Calculated properties

r²SCAN predicts that Be(N$_{3}$)Br (space group C2/c, No. 15) has an electronic contribution to the dielectric constant of 2.98.